| formula | case | method | remark | result |
|---|---|---|---|---|
| bare monoclinic HfO2(-111) | F atom (bonded to W; one of 4 alike) of intact adsorbed WF6, coverage 0.76 per nm² | PBEsol ΔSCF on r²SCAN+rVV10 geometries | not checked against measurements; at best metastable, as a reacted form is lower | E_B(F 1s) − E_B(F 1s, F bonded to W in WF6 gas) -2.99 eV |
| dehydrated amorphous SiO2 with strained, exposed Si sites and 1.4 free OH/nm² | F atom (bonded to Si of the surface; one of 2 alike) of reacted ClF3 (split into ClFO (with O from the slab, with no bond to the surface) and 2 × F (on Si)), 0.69 nm⁻² coverage | r²SCAN ΔSCF on r²SCAN+rVV10 geometries | not checked against measurements; one small patch, and a learned potential made the glass; the surface is metastable, as it has a lower form; other products may be lower | F 1s core-electron binding energy (CEBE) shift referenced to the mean CEBE of the inequivalent F atoms attached to Cl in an isolated ClF3 molecule -0.69 eV; initial-state part of the F 1s shift (relative to F bonded to Cl in gaseous ClF3, the mean over its unlike such atoms) -1.09 eV; final-state (screening) part of the F 1s shift (relative to F bonded to Cl in gaseous ClF3, the mean over its unlike such atoms) 0.40 eV |